First-principles data

Al₂O₃ (amorphous, 7.2 surface OH per nm²), Si atom (bonded to 3 O and C) of intact adsorbed SiPh(OMe)3, adsorbate coverage of 0.45 per nm² by r²SCAN ΔSCF on r²SCAN+rVV10 geometries (remark: not checked against measurements; one small patch, and a learned potential made the glass; the surface is metastable, as it has a lower form) => core-level Si 2p3/2 binding-energy shift (relative to Si bonded to 3 O and C in gaseous SiPh(OMe)3) 0.71 eV, initial-state part of the Si 2p3/2 shift (relative to Si bonded to 3 O and C in gaseous SiPh(OMe)3) 1.44 eV, final-state (screening) part of the Si 2p3/2 shift (relative to Si bonded to 3 O and C in gaseous SiPh(OMe)3) -0.73 eV